First-principles data

## CaTe2 [I4/mcm, No. 140]
r2SCAN+rVV10 results
mn* parallel to the (001) plane: 0.32 m_0
me* along c: 3.0 m_0

## SrFeCmO4 [I4mm, No. 107]
HSE06 results
computed direct gap Eg^dir: 3.69 eV
computed E_gap with SO coupling: 3.59 eV

## Au2PuBr6 [C2/c, No. 15]
r2SCAN+rVV10 results
minimum Au–Br interatomic distance: 2.43 Å
minimum Pu–Br interatomic distance: 2.66 Å

## YPdSi2 [Cmcm]
r2SCAN results
Y 4d PDOS at EF (states/eV/Y atom): 0.51
Pd 4d PDOS at EF (states/eV/Pd atom): 0.15
Si 3p PDOS at EF (states/eV/Si atom): 0.21

## CoPd12In3 [P4/mmm]
r2SCAN results
computed VBM–CBM gap: 0.00 eV

## MoNi12Ga3 [P4/mmm, No. 123]
r2SCAN results
formation energy from the elements: -0.23 eV atom⁻¹

## CuPtO2 [Pmna]
r2SCAN results
hole effective mass along c: 1.6 m_0
hole mass along the b-axis: 1.9 m_0
mh* (∥ a): 2.4 m_0

## Pd2SbTe3 [P-3m1]
r2SCAN results
mean atomic volume: 24.7 A^3/atom

## Nd2MgTiO6 [P21/c]
r2SCAN results
electric field gradient Vzz at Mg: 0.22 ×10²¹ V/m²
asymmetry parameter of the electric field gradient at Mg: 0.59
absolute value of the nuclear quadrupole coupling constant of magnesium: 1.06 MHz
Mg NQR frequency ν_NQR (highest line): 0.300 MHz
electric field gradient Vzz at Ti: 0.93 ×10²¹ V/m²
asymmetry parameter of the electric field gradient at Ti: 0.81

## CaSc3Ag4 [P4/mmm, No. 123]
r2SCAN results
Bader volume averaged over Ca sites: 13.6 Å^3
Bader volume averaged over Sc sites: 12.7 Å^3
Bader volume averaged over Ag sites: 29.0 Å^3

## Ca2LaAgF8 [I4/mmm, No. 139]
r2SCAN shifted to the HSE06 gap results
real part of the refractive index at 589 nm with the electric field perpendicular to c: 1.54
real part of the refractive index for E ∥ c at 589 nm: 1.55

## CH4FrN3 [Pnma]
r2SCAN+rVV10 results
n-type DOS effective mass: 0.74 m_0
conduction band effective density of states Nc at 300 K: 1.6e+19 cm^-3
CB1–CB2 separation: 0.43 eV
hole effective mass: 3.1 m_0
hole density-of-states effective mass: 4.5 m_0
effective density of states in the valence band at 300 K: 2.4e+20 cm^-3

## PdTe2 [P-3m1]
r2SCAN+rVV10 results
absorptive part of the interband relative permittivity at 3 eV: 6.2
absorptive part of the interband relative permittivity at 5 eV: 3.5

## Li2(BH4)(NH2) [R-3, No. 148]
r2SCAN shifted to the HSE06 gap results
real part of the refractive index at 589 nm with the electric field perpendicular to c: 1.55
real part of the refractive index for E ∥ c at 589 nm: 1.54

## rubidium hexaiodotellurate(IV) (Rb2TeI6) [Fm-3m, No. 225]
r2SCAN+rVV10 results
electric field gradient Vzz at Rb: 0.00 ×10²¹ V/m²
electric field gradient Vzz at Te: 0.00 ×10²¹ V/m²
electric field gradient Vzz at I: 59.5 ×10²¹ V/m²
asymmetry parameter of the electric field gradient at I: 0.00
absolute value of the nuclear quadrupole coupling constant of iodine: 989 MHz
I NQR frequency ν_NQR (highest line): 297 MHz

## Cs2AgScF6 [Fm-3m, No. 225]
r2SCAN results
Cs 5p orbital occupancy per atom: 5.9
occupied Cs 5p band center relative to the valence band maximum: -6.47 eV
Ag 4d orbital occupancy per atom: 10
occupied Ag 4d band center relative to the valence band maximum: -0.64 eV
Sc 3d orbital occupancy per atom: 1.1
occupied Sc 3d band center relative to the valence band maximum: -3.95 eV

## BaYbPBr [R3m]
r2SCAN+rVV10 results
ρλ along the worst axis: 124 ×10⁻¹⁶ Ω m²
charge-current spin polarization Pj: 30 %

## TaNi2Rh [P4/mmm, No. 123]
r2SCAN results
C11: 386 GPa
C12: 213 GPa
C13: 185 GPa
C33: 365 GPa
C44: 154 GPa
C66: 148 GPa

## Tl3Nd2YTe6 [C2/m, No. 12]
r2SCAN+rVV10 results
electron effective mass: 0.61 m_0

## NiIrSn2 [Pnnm, No. 58]
r2SCAN results
spectral width of the hyperbolic regime: 0.00 eV
average interband ε₂ between 800 and 2500 nm: 32

## NaHf2(AsO4)3 [R-3c, No. 167]
r2SCAN results
formation energy from the elements: -2.29 eV atom⁻¹

## Au2TiAl [P4/mmm, No. 123]
r2SCAN results
mean atomic volume: 16.5 A^3/atom

## LiYAsH [P4/nmm, No. 129]
r2SCAN results
computed direct gap Eg^dir: 0.99 eV

## K3Ta2S11 [C2/c, No. 15]
r2SCAN+SOC results
valence-band spin-splitting energy: 0.00 meV
valence-band spin-splitting constant: 0.00 eV Å
conduction-band spin splitting: 0.00 meV
spin-splitting coefficient αCB: 0.00 eV Å